Computed values

Q: What does WC give for Pb3SnS4 (space group P4/mmm, No. 123) (P4/mmm order) (remark: doubtful: it includes the strain energy of another functional's geometry)?
A: The ΔE relative to the Pmn21 configuration is -9.590 meV atom⁻¹.

Task: estimate the B1WC result for SnSSe (space group Pmc2_1, No. 26) (remark: doubtful: it includes the strain energy of another functional's geometry).
Answer: ΔE relative to the Pmn21 configuration 1.431 meV atom⁻¹